Computed values

## tantalum (Ta) (Im-3m, cubic), [001] axis strained uniaxially by -1%
DFT (PBEsol) results
phonon-limited resistivity at 300 K: 12.5 μΩ cm
experiment: unstrained Ta (bcc, Im-3m): resistivity = 13.1 μΩ cm

## V2Fe (P-3m1, trigonal), at a pressure of 2.5 GPa
HSE06 hybrid DFT results
lowest optical phonon at the zone centre (negative if imaginary): 266.4 cm⁻¹

## BeCd4Se5 (I-4, tetragonal), at a pressure of 2 GPa
r2SCAN meta-GGA results
lowest optical phonon at the zone centre (negative if imaginary): 50.22 cm⁻¹
mean electronic relative permittivity: 6.359
long-wavelength refractive index (mean over directions): 2.522

## SrAu2Ga (R-3m)
DFT (PBEsol) results
volume: 23.1 Å³/atom